With hybrid DFT (HSE06), we obtain for the zirconium titanium vanadium nitride Zr₂TiV₃N₈ (Cm, No. 8) a calculated band gap of 0.00 eV.
Calculations on the (100) surface of TaVMo (P4/nmm) (4.7 Å film) with r2SCAN+SOC yield a surface energy of 3.10 J/m².
With PBEsol+DMFT, we obtain for intermetallic NbMnPt₁₄ (P4/mmm, No. 123) a largest lasting moment of a d shell in the paramagnet of 3.652 μB and a largest instantaneous moment of a d shell of 3.768 μB.
Calculations on La substituting for Gd in GdP5 (P21/m) (1 in 6) with DFT (r2SCAN) yield a net spin moment of the cell of 35 μB and a largest spin moment on one atom of 7.070 μB.
With SCAN+rVV10, we obtain for NbW3Mo8 (Cmmm) (remark: doubtful: it includes the strain energy of another functional's geometry) a formation energy of -0.03 eV per atom.
Calculations on As substituting for Sb in In3AlP3Sb (Pm) (1 in 4) with hybrid DFT (HSE06) yield a calculated widest gap near the Fermi level of 0.852 eV and a calculated gap between filled and empty levels of 0.852 eV.
Calculations on a neutral Mg vacancy in MgLaSi2 (I41/amd) (32-atom cell) with SOGGA11 yield a density of states within about 0.4 eV of the Fermi level of 0.310 states/eV per atom.
With WC, we obtain for the (010) facet of zirconium titanium silicide ZrTiSi₄ (P1̄, No. 2) (10.0 Å film) a density of states within about 0.2 eV of the Fermi level of 0.525 states/eV per atom.